Q: What does scalar-relativistic Hartree-Fock give for an isolated pair of neutral Mn and Os atoms (lowest electronic state found, relative to the separate atoms) (remark: not checked against measurements)?
A: The E_int at R = 0.3 Å is 10445.8 eV, the E_int at R = 0.35 Å is 6937.0 eV, the E_int at R = 0.4 Å is 4702.9 eV, the E_int at R = 0.45 Å is 3282.0 eV, the E_int at R = 0.5 Å is 2355.8 eV and the E_int at R = 0.6 Å is 1279.8 eV.

Task: estimate the scalar-relativistic PBE0 result for a free pair of neutral nickel and cesium atoms (lowest potential curve found, separated-atom asymptote set to zero) (remark: not checked against measurements).
Answer: E_int at R = 2.2 Å -0.114 eV

Q: What does scalar-relativistic ωB97M-V give for an isolated pair of neutral Fe and Zr atoms (lowest electronic state found, relative to the separate atoms) (remark: not checked against measurements)?
A: The E_int at R = 1.2 Å is 30.50 eV, the E_int at R = 1.3 Å is 16.18 eV, the E_int at R = 1.4 Å is 7.792 eV, the E_int at R = 1.5 Å is 3.129 eV, the E_int at R = 1.6 Å is 0.759 eV and the E_int at R = 1.8 Å is -0.467 eV.

Task: estimate the scalar-relativistic r²SCAN result for an isolated pair of neutral Na and Ba atoms (lowest electronic state found, relative to the separate atoms) (remark: not checked against measurements).
Answer: E_int at R = 1.8 Å 8.170 eV, E_int at R = 2 Å 4.455 eV, E_int at R = 2.2 Å 2.517 eV, E_int at R = 2.4 Å 1.444 eV, E_int at R = 2.6 Å 0.803 eV and E_int at R = 2.8 Å 0.400 eV

Q: What does scalar-relativistic Hartree-Fock give for a free pair of neutral sulfur and yttrium atoms (lowest potential curve found, separated-atom asymptote set to zero) (remark: not checked against measurements)?
A: The E_int at R = 1.1 Å is 82.05 eV, the E_int at R = 1.2 Å is 54.70 eV, the E_int at R = 1.3 Å is 36.54 eV, the E_int at R = 1.4 Å is 24.40 eV, the E_int at R = 1.5 Å is 15.57 eV and the E_int at R = 1.6 Å is 9.199 eV.

Task: estimate the scalar-relativistic Hartree-Fock result for an isolated pair of neutral Co and Y atoms (lowest electronic state found, relative to the separate atoms) (remark: not checked against measurements).
Answer: E_int at R = 0.25 Å 10711.4 eV, E_int at R = 0.3 Å 7023.5 eV, E_int at R = 0.35 Å 4662.0 eV, E_int at R = 0.4 Å 3242.4 eV, E_int at R = 0.45 Å 2330.6 eV and E_int at R = 0.5 Å 1698.6 eV

Q: What does scalar-relativistic PBE0 give for a free pair of neutral hydrogen and copper atoms (lowest potential curve found, separated-atom asymptote set to zero) (remark: not checked against measurements)?
A: The E_int at R = 1.2 Å is -1.959 eV.

Task: estimate the scalar-relativistic CCSD(T) result for an isolated pair of neutral He and Tl atoms (lowest electronic state found, relative to the separate atoms) (remark: not checked against measurements; lacks spin-orbit coupling, which matters here).
Answer: E_int at R = 1.2 Å 12.38 eV, E_int at R = 1.3 Å 8.474 eV, E_int at R = 1.4 Å 5.871 eV, E_int at R = 1.5 Å 4.110 eV, E_int at R = 1.6 Å 2.900 eV and E_int at R = 1.8 Å 1.462 eV

Q: What does scalar-relativistic ωB97M-V give for a free pair of neutral germanium and mercury atoms (lowest potential curve found, separated-atom asymptote set to zero) (remark: not checked against measurements)?
A: The E_int at R = 0.35 Å is 8835.4 eV, the E_int at R = 0.4 Å is 6073.9 eV, the E_int at R = 0.45 Å is 4293.6 eV, the E_int at R = 0.5 Å is 3071.4 eV, the E_int at R = 0.6 Å is 1615.4 eV and the E_int at R = 0.7 Å is 911.3 eV.

Q: What does scalar-relativistic CCSD(T) give for a free pair of neutral molybdenum and lead atoms (lowest potential curve found, separated-atom asymptote set to zero) (remark: not checked against measurements; lacks spin-orbit coupling, which matters here)?
A: The E_int at R = 1.8 Å is 10.43 eV, the E_int at R = 2 Å is 3.372 eV, the E_int at R = 2.2 Å is 0.421 eV, the E_int at R = 2.4 Å is -0.709 eV and the E_int at R = 2.6 Å is -1.249 eV.

Q: What does scalar-relativistic ωB97M-V give for an isolated pair of neutral Zn and Ga atoms (lowest electronic state found, relative to the separate atoms) (remark: not checked against measurements)?
A: The E_int at R = 1.2 Å is 39.85 eV, the E_int at R = 1.3 Å is 25.86 eV, the E_int at R = 1.4 Å is 17.11 eV, the E_int at R = 1.5 Å is 11.27 eV, the E_int at R = 1.6 Å is 7.423 eV and the E_int at R = 1.8 Å is 3.127 eV.

Q: What does scalar-relativistic LDA give for a free pair of neutral silicon and hafnium atoms (lowest potential curve found, separated-atom asymptote set to zero) (remark: not checked against measurements)?
A: The E_int at R = 0.25 Å is 9467.0 eV, the E_int at R = 0.3 Å is 5995.2 eV, the E_int at R = 0.35 Å is 3994.7 eV, the E_int at R = 0.4 Å is 2773.6 eV, the E_int at R = 0.45 Å is 1976.6 eV and the E_int at R = 0.5 Å is 1428.1 eV.

Task: estimate the scalar-relativistic CCSD(T) result for a free pair of neutral boron and hafnium atoms (lowest potential curve found, separated-atom asymptote set to zero) (remark: not checked against measurements; lacks spin-orbit coupling, which matters here).
Answer: E_int at R = 1.5 Å 2.061 eV and E_int at R = 1.8 Å -1.474 eV

Q: What does scalar-relativistic r²SCAN give for an isolated pair of neutral He and Re atoms (lowest electronic state found, relative to the separate atoms) (remark: not checked against measurements; lacks spin-orbit coupling, which matters here)?
A: The E_int at R = 2 Å is 0.831 eV, the E_int at R = 2.2 Å is 0.534 eV, the E_int at R = 2.4 Å is 0.348 eV, the E_int at R = 2.6 Å is 0.226 eV, the E_int at R = 2.8 Å is 0.147 eV and the E_int at R = 3 Å is 0.095 eV.

Task: estimate the scalar-relativistic LDA result for a free pair of neutral zirconium and tin atoms (lowest potential curve found, separated-atom asymptote set to zero) (remark: not checked against measurements).
Answer: E_int at R = 2.2 Å -2.027 eV and E_int at R = 2.4 Å -3.108 eV

Q: What does scalar-relativistic r²SCAN give for a free pair of neutral argon and manganese atoms (lowest potential curve found, separated-atom asymptote set to zero) (remark: not checked against measurements)?
A: The E_int at R = 3 Å is 0.184 eV, the E_int at R = 3.25 Å is 0.103 eV and the E_int at R = 3.5 Å is 0.052 eV.

Q: What does scalar-relativistic MP2 give for a free pair of neutral neon and cesium atoms (lowest potential curve found, separated-atom asymptote set to zero) (remark: not checked against measurements)?
A: The E_int at R = 1.2 Å is 42.74 eV, the E_int at R = 1.3 Å is 30.04 eV, the E_int at R = 1.4 Å is 21.55 eV, the E_int at R = 1.5 Å is 15.59 eV, the E_int at R = 1.6 Å is 11.26 eV and the E_int at R = 1.8 Å is 5.759 eV.

Q: What does scalar-relativistic CCSD(T) give for a free pair of neutral neon and cadmium atoms (lowest potential curve found, separated-atom asymptote set to zero) (remark: not checked against measurements)?
A: The E_int at R = 0.2 Å is 8870.0 eV, the E_int at R = 0.25 Å is 5456.2 eV, the E_int at R = 0.3 Å is 3576.6 eV, the E_int at R = 0.35 Å is 2482.2 eV, the E_int at R = 0.4 Å is 1790.0 eV and the E_int at R = 0.45 Å is 1303.7 eV.

Task: estimate the scalar-relativistic PBE0 result for a free pair of neutral potassium and copper atoms (lowest potential curve found, separated-atom asymptote set to zero) (remark: not checked against measurements).
Answer: E_int at R = 1.8 Å 1.712 eV, E_int at R = 2 Å 0.205 eV and E_int at R = 2.2 Å -0.632 eV

Q: What does scalar-relativistic r²SCAN give for a free pair of neutral neon and scandium atoms (lowest potential curve found, separated-atom asymptote set to zero) (remark: not checked against measurements)?
A: The E_int at R = 2.6 Å is 0.164 eV, the E_int at R = 2.8 Å is 0.109 eV, the E_int at R = 3 Å is 0.070 eV and the E_int at R = 3.25 Å is 0.038 eV.

Task: estimate the scalar-relativistic LDA result for an isolated pair of neutral He and W atoms (lowest electronic state found, relative to the separate atoms) (remark: not checked against measurements; lacks spin-orbit coupling, which matters here).
Answer: E_int at R = 2 Å 0.359 eV, E_int at R = 2.2 Å 0.187 eV, E_int at R = 2.4 Å 0.093 eV, E_int at R = 2.6 Å 0.039 eV, E_int at R = 2.8 Å 0.009 eV and E_int at R = 3 Å -0.007 eV

Task: estimate the scalar-relativistic MP2 result for a free pair of neutral tin and lanthanum atoms (lowest potential curve found, separated-atom asymptote set to zero) (remark: not checked against measurements).
Answer: E_int at R = 1 Å 311.3 eV, E_int at R = 1.1 Å 205.2 eV, E_int at R = 1.2 Å 139.2 eV, E_int at R = 1.3 Å 96.23 eV, E_int at R = 1.4 Å 66.95 eV and E_int at R = 1.5 Å 46.38 eV

Q: What does scalar-relativistic LDA give for a free pair of neutral argon and lutetium atoms (lowest potential curve found, separated-atom asymptote set to zero) (remark: not checked against measurements)?
A: The E_int at R = 0.7 Å is 548.4 eV, the E_int at R = 0.8 Å is 336.2 eV, the E_int at R = 0.9 Å is 210.0 eV, the E_int at R = 1 Å is 134.9 eV, the E_int at R = 1.1 Å is 89.25 eV and the E_int at R = 1.2 Å is 59.91 eV.

Task: estimate the scalar-relativistic LDA result for a free pair of neutral helium and nitrogen atoms (lowest potential curve found, separated-atom asymptote set to zero) (remark: not checked against measurements).
Answer: E_int at R = 0.05 Å 3042.5 eV, E_int at R = 0.07 Å 1969.7 eV, E_int at R = 0.1 Å 1207.8 eV, E_int at R = 0.125 Å 872.9 eV, E_int at R = 0.15 Å 659.4 eV and E_int at R = 0.2 Å 405.4 eV